Calculated properties

| Crystal | Symmetry | Theory | Heat of formation [eV per atom] |
|---|---|---|---|
| K$_2$Li$_4$SbP | #25 | r2SCAN | -0.67 |